Computed values

Calculations on C replacing O in the Mo(110)/m-HfO₂(010)/Mo(110) MIM stack (N = 9.4×10¹³ cm⁻², m-HfO₂ site coordinated to 3 Hf, 9.8 Å from the electrode's outermost plane at interface 1) with LAK (remark: one site in one model; a lone defect's would differ; not checked against measurements) yield a defect formation energy with EF fixed at the electrode's Fermi level and graphite and O₂ molecules as reservoirs of 8.21 eV.

Calculations on an O atom (bonded to 2 Si at 1.64 to 1.68 Å with an angle of 140°; 5.8 Å from the defect's centre; 0.1 Å into the Si from the Si/SiO2 interface at the channel's upper face) at interstitial H (charge -1; 1.4 Å into the amorphous SiO2 from the Si/SiO2 interface at the channel's upper face) in a stack of HfO₂/SiO₂ gate stack on Si(001) with r²SCAN ΔSCF on HSE06 geometries (remark: atoms' shifts narrowly missed their lab check; one small model of the interface; includes this model's interface dipole) yield an O 1s core-level shift relative to the mean binding energy inside the defect-free amorphous SiO₂ on the channel's upper face of -1.36 eV.

With harmonic transition-state theory on RPBE//rev-vdW-DF2, we obtain for CCCC* → CCC* + C* on Al/Ru-terminated RuAl(110) a log10(kf/s⁻¹) at 200 °C of 0.7, a log10(kf/s⁻¹) at 300 °C of 2.9, a log10(kf/s⁻¹) at 400 °C of 4.5 and a log10 of the reverse rate coefficient in s⁻¹ per surface site at 300 °C, for unit coverages of the reacting species of 1.0.

With r2SCAN, we obtain for a Zn atom (bonded to 4 O and 1 H; to 4 O without the defect; 1.66 Å from the defect) at interstitial H (charge -1; as H on metal; nearest metals Zn at 1.6 Å, Zn at 1.7 Å, Zn at 2.8 Å, Zn at 2.8 Å and Ga at 3.0 Å) in amorphous In-Ga-Zn oxide (In:Ga:Zn = 2:1:3) (remark: not checked against measurements; a learned potential made the glass; usually not the lowest form at this charge; without the cell's charged background, about 0.2 eV higher per unit of positive charge; with the core hole its sign may differ) an initial-state ΔBE(Zn 1s) vs. the Zn mean in the defect-free film of -0.02 eV and an initial-state Zn 1s core-level binding energy shift relative to the same atom in the defect-free structure of 0.06 eV.

With HSE06, we obtain for boron incorporated on the silicon sublattice neighboring chlorine incorporated on the carbon sublattice (B_Si–Cl_C) in 4H-SiC (4H polytype, charge -1, spin 1/2, on the hexagonal site of C and the quasi-cubic site of Si, about C1 symmetry, nucleus: Cl with 2 Si at 2.14 to 2.44 Å and 1 B at 2.31 Å, part of the defect, 2.44 Å from the atom with the most spin) a ³⁵Cl nuclear quadrupole coupling constant e²qQ/h of -21.6 MHz, an asymmetry of the EFG tensor of 0.48, a net spin within the atom's Voronoi cell of 0.019 electrons, a s contribution to the site's PAW-sphere spin magnetisation of 0.005 electrons, a l = 1 component of the spin population in the atom's PAW sphere of 0.011 electrons and a d-projected spin magnetization within the atom's PAW sphere of 0.001 electrons.

With HSE06 + one-dimensional multiphonon theory, we obtain for oxygen incorporated on the nitrogen sublattice neighboring a vacancy on the nitrogen sublattice (O_N–V_N) in beta-Si₃N₄ (N sites: CN = 3 to Si, d_avg = 1.73 Å, and CN = 3 to Si, d_avg = 1.74 Å, M = 1 μB (q = +1), 0 μB (q = 0)) (remark: one charge is never the lowest (negative U); depends on where the coupling is taken; such values missed their lab check badly, and real capture can be far faster) a σp (direct multiphonon, 300 K, q = 0) of 5.6e-18 cm², a σp (direct multiphonon, 150 K, q = 0) of 6.1e-18 cm², a σp (direct multiphonon, 450 K, q = 0) of 6.6e-18 cm², a hole capture coefficient Cp at 300 K by direct multiphonon capture, initial charge state 0 of 6.5e-11 cm³/s and a thermal activation energy of σp near 300 K, hole capture by the defect in charge state 0 of 0.01 eV.

Calculations on the vapor-phase oxidative addition (OA) step Ru(CH₂CHCH₂)₂ + NH₃ → RuH(CH₂CHCH₂)₂(NH₂) with ωB97X-D3(BJ) yield an entropy of activation at 298 K with respect to the free reactants (singlet channel, 1 bar standard state) of -161.3 J/(mol K) and a ΔE_ZPE (singlet TS minus separated reactants) of 4.3 kJ/mol.

Calculations on the reaction Co(acac)3* → Co(CH3C(O)CHC(CH2)O)(acac)2* + H* on Si-terminated CoSi2(111) precovered with 4.0 CH3 per nm² (1.49 nm² cell, acac: acetylacetonate) with rev-vdW-DF2 yield a stretched C-H bond length in the TS geometry (bond breaking) of 1.49 angstrom, a rigid-slab imaginary frequency at the first-order saddle point, given as a positive number of 1238 cm-1, a net Bader charge of the adsorbate at the transition state of -0.37 e and a zero-point energy correction to the forward activation energy of -0.18 eV.

Calculations on a C atom (bonded to 3 H and C; one of 2 alike) of intact adsorbed iPrOH on fluorinated (001)-oriented m-HfO₂ slab with 7.6 bridge-bonded F atoms per nm² (coverage = 0.95/nm2) with HSE06 ΔSCF on r²SCAN+rVV10 geometries (remark: its lab check passed, but had no case like this; one of several forms of this termination; the surface is metastable, as it has a lower form) yield a C 1s binding energy (referenced to the vacuum level of the adsorbate-free surface, calibrated to one measured line) of 290.59 eV.

With r2SCAN, we obtain for an O atom (neighbours Ga at 1.93 Å (which has 5 O), In at 2.07 Å (6 O), In at 2.19 Å (6 O)) in amorphous multicomponent oxide with In, Ga and Zn cations in a mole ratio of 3:1:1 (pristine structure from quench run 7) (remark: not checked against measurements; a learned potential made the glass) an initial-state ΔBE(O 1s) vs. the O mean in the defect-free film of -0.67 eV.

With r²SCAN+rVV10 with PBEsol's Born charges and ε∞, we obtain for a (001) BaTiO₃/BaSnO₃ perovskite SL (1 and 1 cation planes in turn, stress-free, space group Amm2, pseudocubic axes a ≤ b, single domain at 0 K and fixed strain) (remark: this method missed its lab check) a Tr(ε_static)/3 of 23.7, an out-of-plane εs of 25.8, a static εr (E ∥ a) of 22.7, a static εr along b of 22.7 and a total (ionic + electronic) dielectric constant in the c direction of 25.8.

Calculations on cleavage of HCO* into CO* + H* on a D0₂₃ ZrAl₃(110) slab terminated by Al with r²SCAN+rVV10//rev-vdW-DF2 (remark: the same calculation in rev-vdW-DF2 missed its lab check; the barrier may be too low, as DFT didn't follow the whole path) yield an activation energy (Ea) relative to the adsorbed reactant state of 1.19 eV.